Calculated properties

With HSE06, we obtain for CaMnF4 in I41/amd a calculated band gap of 6.32 eV.
With HSE06, we obtain for Mg4ZnS5 in P3m1 a calculated Eg (direct) of 2.96 eV.
With r2SCAN, we obtain for BiHgS2Br in C2/m a net spin moment of 0.00 Bohr magnetons per atom.
With DD-r²SCANH with spin-orbit coupling, we obtain for BaCd(N3)4 in I-42m a calculated band gap of 7.23 eV.
Calculations on Li2SnBr6 in R-3 with HSE06 yield a calculated band gap of 2.96 eV.
Calculations on HfCo3B2 in R-3m with PBE yield a net spin moment of 0.00 Bohr magnetons per atom.
Calculations on AuSn2As2 in R-3m with r2SCAN yield a V/N of 24.4 Å³ per atom.
Calculations on LiBe(SO4)F in Cc with r2SCAN yield a V/N of 11.8 Å³ per atom.
With r²SCAN+rVV10, we obtain for Mn2NiN in I4/mmm a formation energy of -0.16 eV per atom.
With r2SCAN, we obtain for BaThO3 in Pnma a net spin moment of 0.00 Bohr magnetons per atom.
Calculations on Ba2ReTcO6 in Fm-3m with HSE06 yield a calculated band gap of 1.85 eV.
Calculations on Na2Fe2OSe2 in I4/mmm with HSE06 yield a calculated band gap of 2.54 eV.